{"formula": "TaPt3Se8", "sg": "C2/m", "case": "+1.6% uniaxial strain along [001]", "xc": "r²SCAN+D3(BJ)", "V/N [Å3/atom]": 22.2}
{"formula": "CdHgSTe", "sg": "P3m1", "case": "+1% biaxial strain in the (11-20) plane", "xc": "r2SCAN", "V/N [Å3/atom]": 30.7}
{"formula": "tetragonal Ag5MgSr", "sg": "I-4m2", "case": "+0.5% biaxial strain in the (001) plane", "xc": "r²SCAN+SOC", "density of states N(E) averaged over approximately EF ± 0.2 eV [states/eV per atom]": 0.367}
{"formula": "tetragonal ordered InP0.8Sb0.2", "sg": "I-4m2", "case": "-1.5% uniaxial strain along [001]", "xc": "GFN1-xTB (tight binding)", "energy difference ΔE with respect to the unstrained lattice [meV per atom]": 0.819, "applied uniaxial stress (σ > 0 for tension) [GPa]": -0.597}